Task: estimate the r2SCAN molecular dynamics result for the recoil ejection of Hf from the surface of m-HfO2(-111) surface, modified from bare by replacing O with 2 F (3.1 nm⁻²) (kick along the outward normal to the Hf atom, which has 4 Hf-O and 3 Hf-F bonds to the surface and lies 1.78 Å below the highest atom, 1.31 nm² cell at 0 K, one trajectory after a recoil of 23.71 eV).
Answer: net potential-energy increase ΔEp after 120.14 fs 14.57 eV, net potential-energy increase ΔEp after 169.47 fs 14.76 eV, net potential-energy increase ΔEp after 212.8 fs 15.02 eV and net potential-energy increase ΔEp after 254.72 fs 14.64 eV

Q: What does r2SCAN molecular dynamics give for one impact of a neutral 50 eV Ar atom on restructured form of amorphous SiO2 with F (incident along the normal, aimed at a point 0.1 Å from the highest Si atom, on a line that passes 0.89 Å from F 0.8 Å above the top and 0.10 Å from Si 0.4 Å below the top, slab at 0 K, depths below the host's highest atom, negative above it) (remark: one trajectory, not a mean; a learned potential made the glass)?
A: The net potential-energy increase ΔEp after 280.9 fs is 19.49 eV.

Q: What does r2SCAN molecular dynamics give for one impact of a neutral 25 eV Ne atom on initially bare Si(100), with buckled dimers (p(2×2)), after adding 13.5 F per nm² (incident along the normal, on a line that passes 0.72 Å from F 1.0 Å above the top and 1.81 Å from Si 0.2 Å below the top, slab at 0 K, depths below the host's highest atom, negative above it) (remark: one trajectory, not a mean)?
A: The net potential-energy increase ΔEp after 27.4 fs is 5.05 eV, the net potential-energy increase ΔEp after 34.4 fs is 10.68 eV, the net potential-energy increase ΔEp after 51.6 fs is 10.41 eV, the net potential-energy increase ΔEp after 80.6 fs is 14.19 eV, the net potential-energy increase ΔEp after 121.5 fs is 12.82 eV and the net potential-energy increase ΔEp after 148.1 fs is 13.02 eV.

Q: What does r2SCAN molecular dynamics give for the recoil ejection of GeCl2 from the surface of clean Ge(100)-p(2×2) buckled-dimer surface after addition of 12.5 Cl atoms per nm² (kick along the outward normal to the group GeCl2 as a whole, which has 2 Ge-Ge bonds to the surface and whose Ge lies 1.46 Å below the highest atom, 1.28 nm² cell at 0 K, one trajectory after a recoil of 3.313 eV)?
A: The net potential-energy increase ΔEp after 24.79 fs is 0.57 eV, the net potential-energy increase ΔEp after 56.02 fs is 1.41 eV, the net potential-energy increase ΔEp after 96.21 fs is 2.09 eV, the net potential-energy increase ΔEp after 149.79 fs is 2.31 eV, the net potential-energy increase ΔEp after 216.77 fs is 2.62 eV and the net potential-energy increase ΔEp after 297.15 fs is 2.67 eV.

Task: estimate the r2SCAN molecular dynamics result for the recoil ejection of TiCl2 from the surface of initially bare TiN(100), with N replaced by 3 Cl at 2.8 per nm² (kick along the outward normal to the group TiCl2 as a whole with ligands that it shared with its neighbours, which has 3 Ti-N and 5 Cl-Ti bonds to the surface and whose Ti lies 2.69 Å below the highest atom, 0.71 nm² cell at 0 K, one trajectory after a recoil of 11.29 eV).
Answer: net potential-energy increase ΔEp after 376.16 fs 7.00 eV

Q: What does r2SCAN molecular dynamics give for one impact of a neutral 25 eV He atom on reorganized amorphous Si3N4 network with fluorine and NH present (incident along the normal, on a line that passes 1.77 Å from H 0.7 Å above the top and 1.30 Å from N at the top, slab at 0 K, depths below the host's highest atom, negative above it) (remark: one trajectory, not a mean; a learned potential made the glass)?
A: The net potential-energy increase ΔEp after 111.1 fs is 5.42 eV.